crystal & case & method & remark & quadrupole coupling constant C_Q of ¹¹⁵In [MHz] \\
\hline
amorphous-phase InGaZnO$_4$ & In atom (bonded to 6 O at 2.17 to 2.36 Å), defect-free, quenched sample 1 & HSE06 on r²SCAN geometries & such values missed their lab check, which had only other elements; a learned potential made the glass; the sign means little, as η is near 1 & 110 \\